DFT results

At the PET-OMAD-S (machine-learned potential) level, ZrMoN2 (P4/mmm) shows a K0 of 288 GPa.
According to RPBE+SOC, NaMoS₃ (#221) (P = 3 GPa) has a DOS near EF (about ±0.2 eV) of 0.510 states/eV per atom.
According to GGA-PBEsol, Mn6Ga2CN (P4/mmm) has a DOS near EF (about ±0.2 eV) of 0.759 states/eV per atom, a spin polarization P close to the Fermi level of -34.38 % and a maximum spin magnetic moment on a single atom of 1.169 Bohr magnetons.
According to LDA, K2InGaSe4 (I-42m) has a calculated lowest direct bandgap of 1.941 eV.
At the PET-MAD-S 1.6 (machine-learned potential) level, SnSi₅C₄Ge₂ (#156) shows an atomic volume of 14.4 A^3/atom.
At the GGA-PBEsol level, 33R-silicon carbide (#160) (under uniaxial strain of -1.6% in the [0001] direction) shows an average transverse strain of 0.166 %.
According to PET-OMat-S (machine-learned potential), Au₂Ge₂S₅ (#164) has an atomic volume of 18.7 A^3/atom.
According to GGA-PBE, Cd₃ZnSeTe₃ (#160) has a lattice parameter along the a axis of 4.526 Å, a unit-cell parameter c of 44.46 Å, a calculated density of 5.459 g/cc and an average distance from each atom to its closest neighbor of 2.718 Å.
At the GGA-PBEsol level, Hf₂ZrTiO₈ (#6) (-1.6% (001) biaxial strain) shows a hole effective mass (harmonic mean over directions) of 1.528 m₀, an E(ε) − E(0) of 4.950 meV per atom and a direction-averaged in-plane stress σip (positive for tension) of -4.373 GPa.
At the GW (G0W0 from PBEsol) level, akimotoite (MgSiO3) (R-3) shows a calculated lowest direct bandgap of 9.062 eV. In experiments on MgSiO3 (enstatite, Pbca), the band gap is 8.8 eV (300 K, normal-incidence specular reflectance).
At the LDA level, tetragonal PbVO₃ (AFM, alternating (100) planes) shows a maximum spin magnetic moment on a single atom of 0.992 Bohr magnetons.
At the GGA-PBEsol level, BiRuO₃ (#161) shows a formation energy of -1.04 eV atom⁻¹.
According to vdW-DF2, Ta₂NbN₃ (#174) has a DOS near EF (about ±0.2 eV) of 0.124 states/eV per atom.
At the r²SCAN level, Ba₂LaNbO₆ (#225) (in the Ba₂YNbO₆ lattice) shows a calculated lowest direct bandgap of 3.654 eV.
At the GGA-PBE level, Pb₂F₂ClBr (#99) (under uniaxial strain of +3% in the [100] direction) shows a hole effective mass (harmonic mean over directions) of 1.251 m₀, an E(ε) − E(0) of 2.591 meV per atom and a stress along the uniaxial loading direction (positive for tension) of 1.235 GPa.
At the GGA-PBE level, rhombohedral perovskite lanthanum gallate shows a formation energy of -2.64 eV atom⁻¹.